DFT results

DFT-r2SCAN gives the (001) surface of HfGeO4 (space group I41/a) an adsorption energy of CO by the try's functional of -0.34 eV.

DFT-r2SCAN gives MgInF5 (space group C2/c) an adsorption energy of CO by the try's functional of -0.346 eV and a length of the adsorbed CO's bond of 1.122 Å.

r2SCAN+rVV10 gives the (10-2) surface of Na2PdBr6 (space group P21/c) an adsorption energy of CO by the try's functional of -0.346 eV and a length of the adsorbed CO's bond of 1.124 Å.

r2SCAN+rVV10 gives a (0 0 1)-oriented surface of GdSbBr6 (space group C2) an adsorption energy of CO by the try's functional of -0.088 eV and a length of the adsorbed CO's bond of 1.127 Å.

r2SCAN+rVV10 gives a (0 1 0)-oriented surface of In2TlI3 (space group Cmcm) an adsorption energy of CO by the try's functional of -0.084 eV and a length of the adsorbed CO's bond of 1.127 Å.